At the r2SCAN molecular dynamics level, the recoil ejection of Cl from the surface of (001) face of monoclinic HfO2, reconstructed while bare and then modified by replacing O with 2 Cl at 0.9 per nm² (outward normal impulse on an outermost chlorine atom bound to 1 surface hafnium atom, recoil energy 6.837 eV, one trajectory in a 1.06 nm² simulation cell at 0 K) (remark: the fragment may still share charge with the slab where its flight was stopped) shows a magnetic moment from the spin density inside the Cl's atomic spheres at a simulation time of 8.82 fs of 0.00 μ_B, a magnetic moment from the spin density inside the Cl's atomic spheres at a simulation time of 18.62 fs of 0.00 μ_B, a magnetic moment from the spin density inside the Cl's atomic spheres at a simulation time of 27.73 fs of 0.00 μ_B, a magnetic moment from the spin density inside the Cl's atomic spheres at a simulation time of 39.95 fs of 0.00 μ_B, a magnetic moment from the spin density inside the Cl's atomic spheres at a simulation time of 53.72 fs of 0.00 μ_B and a magnetic moment from the spin density inside the Cl's atomic spheres at a simulation time of 69.08 fs of 0.00 μ_B.

According to r2SCAN molecular dynamics, the recoil ejection of Cl from the surface of initially bare α-Al2O3(0001), then modified (added HCl: 0.7 per nm²) (outward normal impulse on an outermost chlorine atom bound to 1 surface aluminum atom, recoil energy 6.718 eV, one trajectory in a 1.37 nm² simulation cell at 0 K) has a magnetic moment from the spin density inside the Cl's atomic spheres at a simulation time of 8.79 fs of 0.00 μ_B, a magnetic moment from the spin density inside the Cl's atomic spheres at a simulation time of 19.29 fs of 0.00 μ_B, a magnetic moment from the spin density inside the Cl's atomic spheres at a simulation time of 29.79 fs of 0.00 μ_B, a magnetic moment from the spin density inside the Cl's atomic spheres at a simulation time of 41.79 fs of 0.00 μ_B and a magnetic moment from the spin density inside the Cl's atomic spheres at a simulation time of 55.29 fs of 0.00 μ_B.

According to r2SCAN molecular dynamics, the recoil ejection of Cl from the surface of chlorinated rutile TiO2(110), with 2.6 terminal Cl and 2.6 bridging Cl per nm² (outward normal impulse on an outermost chlorine atom bound to 1 surface titanium atom, recoil energy 4.646 eV, one trajectory in a 1.15 nm² simulation cell at 0 K) has a magnetic moment from the spin density inside the Cl's atomic spheres at a simulation time of 10.49 fs of 0.00 μ_B, a magnetic moment from the spin density inside the Cl's atomic spheres at a simulation time of 23.58 fs of 0.00 μ_B, a magnetic moment from the spin density inside the Cl's atomic spheres at a simulation time of 40.05 fs of 0.00 μ_B, a magnetic moment from the spin density inside the Cl's atomic spheres at a simulation time of 58.05 fs of 0.32 μ_B and a magnetic moment from the spin density inside the Cl's atomic spheres at a simulation time of 82.05 fs of 0.42 μ_B.